Computed values

Compound	Space group	System	Functional	Remark	Highest optical phonon frequency at Γ [cm⁻¹]
GePTe3	R-3, No. 148	(0001) plane strained biaxially by +1.5%	PET-OMAD-S+D3(BJ) (machine-learned potential)	without LO-TO splitting	283